HSE06 with spin-orbit coupling where it matters, over all directions predicts that triclinic Ba3Ga4O9 in P-1 has an electron effective mass of 0.39 m_e.

HSE06 with spin-orbit coupling where it matters, over all directions gives In2AlN3 in Cmc21 an electron effective mass of 0.19 m_e.

HSE06 with spin-orbit coupling where it matters, over all directions predicts that K2NiF4-type barium orthostannate has an electron effective mass of 0.39 m_e.

HSE06 with spin-orbit coupling where it matters, over all directions gives Mg4Te3Se in P-4m2 an electron effective mass of 0.23 m_e.

HSE06 with spin-orbit coupling where it matters, over all directions gives alpha-gallium oxyhydroxide an electron effective mass of 0.32 m_e.

HSE06 with spin-orbit coupling where it matters, over all directions gives tetragonal Pb5Te4Se in I4/mmm an electron effective mass of 0.05 m_e.

HSE06 with spin-orbit coupling where it matters, over all directions gives cubic InAl3P4 in P-43m an electron effective mass of 0.44 m_e.

HSE06 with spin-orbit coupling where it matters, over all directions predicts that orthorhombic SiTe (silicon monotelluride) in Cmc21 has an electron effective mass of 0.26 m_e.

HSE06 with spin-orbit coupling where it matters, over all directions predicts that monoclinic SrP3 in C2/m has an electron effective mass of 0.40 m_e.

HSE06 with spin-orbit coupling where it matters, over all directions predicts that wurtzite aluminum nitride has an electron effective mass of 0.31 m_e.

HSE06 with spin-orbit coupling where it matters, over all directions gives monoclinic Ga4SiO8 in C2/m an electron effective mass of 0.33 m_e.

HSE06 with spin-orbit coupling where it matters, over all directions gives monoclinic Ba6SbP3 in P21/m an electron effective mass of 0.54 m_e.